DFT results

At the PET-OMat-S (machine-learned potential) level, Ni$_{6}$Cu$_{2}$Zn (Fmmm) shows a shear modulus (Hill average) of 74.33 GPa, a Young's modulus (Hill average) of 195.3 GPa, a Poisson's ratio (Hill average) of 0.314, a longitudinal speed of sound in a polycrystal of 5.526 km/s, a transverse speed of sound in a polycrystal of 2.880 km/s and an elastic Debye temperature of 428.6 K.
At the WC level, CrB-type MnB (+1.6% biaxial strain in the (010) plane) shows a density of states within about 0.2 eV of the Fermi level of 0.611 states/eV per atom, a mean Fermi velocity of 2.598 10⁵ m/s, a spin polarisation near the Fermi level of 15.15 % and a largest spin moment on one atom of 1.701 μB.
According to DFT (PBEsol), Pb$_{7}$S$_{3}$Se$_{3}$Te (R3m) (+2% biaxial strain in the (0001) plane) has an energy relative to the unstrained cell of 4.978 meV/atom and a mean in-plane stress, positive in tension of 1.433 GPa.
According to DFT (LDA), C11b Cr$_{2}$Al (I4/mmm) (-1% uniaxial strain along [100]) has a calculated band gap of 0.00 eV.
At the DFT (r2SCAN) level, AgBC4N4 (P-43m) (+1.6% uniaxial strain along [001], other dimensions held) shows an energy relative to the unstrained cell of 0.096 meV/atom and a uniaxial stress, positive in tension of 0.630 GPa.
According to MGGAC, AlBNP (C2/m) (on the lattice of GaBNP) (remark: doubtful) has a hole mass (harmonic mean over directions) of 0.623 m_e.
At the CHGNet 0.3.0+D3(BJ) (machine-learned potential) level, HfZr2S5Te (P1) (-2% biaxial strain in the (001) plane) shows an energy relative to the unstrained cell of 4.334 meV/atom and a mean in-plane stress, positive in tension of -1.518 GPa.
At the r2SCAN+rVV10 level, NiPt$_{3}$O$_{8}$ (P$\bar{3}$m1) (+1.5% biaxial strain in the (0001) plane) shows a hole mass (harmonic mean over directions) of 2.465 m_e, an energy relative to the unstrained cell of 6.453 meV/atom and a mean in-plane stress, positive in tension of 6.367 GPa.
At the mBEEF level, CAl$_{4}$Br$_{6}$O (R3m) (on the lattice of CAl4Cl6O) shows a calculated smallest direct gap of 2.604 eV.
At the DFT (PBEsol) level, a sheet of Sn2ZrS6 shows an ionization energy of 6.59 eV.
According to DFT (r2SCAN), Hf2CrMn (Fm-3m) has a density of states within about 0.2 eV of the Fermi level of 0.585 states/eV per atom, a mean Fermi velocity of 3.517 10⁵ m/s, a spin polarisation near the Fermi level of -73.13 % and a largest spin moment on one atom of 2.888 μB.
According to DFT (PBEsol), Fe$_{6}$GaAl (P4/mmm) (remark: without LO-TO splitting) has a highest zone-center phonon frequency of 360 cm-1.